Simulation summary

tetragonal AuCuI2 in P-4m2
functional: B3LYP
computed bandgap energy: 1.8 eV

cubic radium selenide (RaSe) in Fm-3m, constrained to the RaTe lattice
functional: hybrid DFT (HSE06)
computed bandgap energy: 2.6 eV

tetragonal potassium tellurate(VI) (K2TeO4) in I4/mmm
functional: PBEsol0
computed bandgap energy: 3.7 eV

Rh4AlGaSi4 in C2/m
functional: DFT (r2SCAN)
computed bandgap energy: 0.0 eV

BaAgPO4 in I-4
functional: DFT (r2SCAN)
computed bandgap energy: 2.8 eV

Al2WO6 in P-31m
functional: WC
computed bandgap energy: 2.5 eV

trigonal AlSbSiSe in P3m1
functional: HSE06+D3(BJ)
computed bandgap energy: 1.6 eV

trigonal Mo4RuNb in P3m1
functional: hybrid DFT (HSE06)
computed bandgap energy: 0.0 eV

rhombohedral Ba3SiS4O in R3m
functional: DFT-LDA
computed bandgap energy: 2.7 eV

monoclinic BiK3Se4 in C2/m, constrained to the Ag3BiSe4 lattice
functional: hybrid DFT (HSE06)
computed bandgap energy: 0.0 eV

tetragonal CdLi2SiSe4 in I-4, -2.4% strain along [100], no Poisson relaxation
functional: r2SCAN50
computed bandgap energy: 6.0 eV

VTl2F4 in I4/mmm, +2.4% biaxial strain in the (001) plane
functional: HISS
computed bandgap energy: 2.3 eV